Computed values

(0001) surface of β-Si$_{3}$N$_{4}$ bearing 6.0 NH$_{2}$ and 6.0 NH per square nanometer, band of the N-H stretch of weakly hydrogen-bonded NH bonded to two Si (3 modes per cell) at the reacting site before the step N-H* + Hf(OMe)4 → N-Hf(OMe)3* + MeOH, cell area 1.5 nm² | GGA-PBEsol (remark: not checked against measurements) | per-cell infrared absorption intensity for light polarized normal to the surface: 56 km/mol
isolated slab with 4 metal-atom layers built from bulk ferroelectric Pca21 Hf$_{0.5}$Zr$_{0.5}$O$_{2}$ in the (001) orientation, c as the polar axis, Hf and Zr alternating plane by plane, 26 Å² slab cell with 1 × (F replacing O on its negative face plus F⁻ added on its positive face) | r²SCAN+rVV10 (remark: not checked against measurements) | effective co-ordination number of cation layer 1, counting inwards from the face with positive bound polarisation charge: 5.3 | effective co-ordination number of cation layer 2, counting inwards from the face with positive bound polarisation charge: 6.9 | effective co-ordination number of cation layer 3, counting inwards from the face with positive bound polarisation charge: 6.6 | effective co-ordination number of cation layer 4, counting inwards from the face with positive bound polarisation charge: 5.8
formation of the I⁺ fragment ion from gaseous CBrI$_{2}$⁺ by neutral loss of CBrI | ωB97M-V//ωB97X-D3(BJ) (remark: not checked against measurements) | 0 K dissociation energy: 4.49 eV
SiBrN(CH$_{3}$)$_{2}$* dissociation to N(CH$_{3}$)$_{2}$* + SiBr* on Si-terminated MoSi$_{2}$(112) (tetragonal phase) | harmonic transition-state theory on optB88-vdW//rev-vdW-DF2 (remark: the same calculation in rev-vdW-DF2 missed its lab check on barriers; the surface itself rearranges) | log10(k$_{rev}$/s⁻¹) at 300 °C, per site at unit coverages: 10.7
diamond cubic silicon (space group Fd$\bar{3}$m), complex formed by an antimony substitutional and a silicon interstitial, charge 0, spin 1/2, about Cs symmetry, nucleus: Si with 4 Si at 2.33 to 2.36 Å, 5.25 Å from the atom with the most spin, mean of 2 alike | HSE06 hybrid DFT | spin-up minus spin-down electron count in the atom's Voronoi cell: 0.015 electrons | atomic s spin population ρ$_{s}$ (PAW sphere): 0.002 electrons | atomic p spin population ρ$_{p}$ (PAW sphere): 0.005 electrons
ZrTiTe4 (space group P2/m), r2SCAN structure, axes b < c < a | r²SCAN + SOC (remark: without dispersion, so weakly bound layers or chains may lie too far apart) | ρλ product (constant mean free path, from the direction-averaged conductivity): 52.8 ×10⁻¹⁶ Ω m²
decomposition of adsorbed SiF(CH$_{3}$)$_{3}$ to adsorbed SiF(CH$_{3}$)$_{2}$ and adsorbed CH$_{3}$ on the Mo(110) surface | RPBE//rev-vdW-DF2 (remark: a lower path, on which other bonds change too, may exist) | apparent activation barrier, referenced to the gas-phase reactant: 1.97 eV
cubic tungsten (space group Im$\bar{3}$m), vacancy-mediated jump of one Mg solute atom into an adjacent vacant W site, jump vector (0.5, 0.5, 0.5) in fractional coordinates, jump length 2.74 Å | GGA-PBEsol (remark: not checked against measurements) | activation barrier for the jump: 0.63 eV
sandwich of m-phase HfO$_{2}$(010) between tungsten (110) slabs (oxygen content raised by 5.6 atoms per nm²), W atom (bonded to 1 N at 1.97 Å, 1 O at 2.09 Å and 8 W at 2.75 to 3.29 Å; bonded to the added N; in the electrode's outer plane) at interstitial N (1.7 Å into the monoclinic HfO2(010) from the electrode's outer plane) in a stack | r2SCAN meta-GGA (remark: one small model of the interface; atoms move off their sites) | W Bader charge (ground state): 0.72 e
In-Ga-Zn oxide (amorphous, 1:1:2 metal atomic ratio), Zn atom (bonded to 5 O; to 4 O without the defect; 3.15 Å from the defect) at an O vacancy holding two H (charge 0; as two H on metals; the missing O was bonded to 2 In and 2 Zn; nearest metals Zn at 2.1 Å, Zn at 2.2 Å, In at 2.2 Å, In at 2.5 Å and Zn at 3.5 Å) | HSE06 on r²SCAN geometries (remark: such values missed their lab check; a learned potential made the glass) | ⁶⁷Zn NMR quadrupolar coupling parameter C_Q: 27.1 MHz
Al-substituted polar orthorhombic ZrO$_{2}$ with Al on 6.25% of cation sites and 1.56% of the O sites vacant to compensate it, zero external stress, one special quasi-random Zr$_{30}$Al$_{2}$O$_{63}$ cell, domain-wall-free switching with interchange of the spacer and polar layers | r²SCAN+rVV10 | average displacement of the anions with respect to the cations: 0.419 angstrom | effective charge of an anion over its travel: -1.98 e
reaction 1/2 [RuF5]2(g) + 5 Al(CH3)3(g) → Ru(s) + 5 Al(CH3)2F(g) + 5 CH3(g) | RPBE//rev-vdW-DF2 (remark: this method missed its lab check, putting depositions too far uphill) | ΔE$_{rxn}$ (electronic): -2.01 eV | thermodynamic driving force as ΔG of reaction at 200 °C, each gas at 1 bar: -5.64 eV | thermodynamic driving force as ΔG of reaction at 300 °C, each gas at 1 bar: -6.30 eV | thermodynamic driving force as ΔG of reaction at 400 °C, each gas at 1 bar: -6.96 eV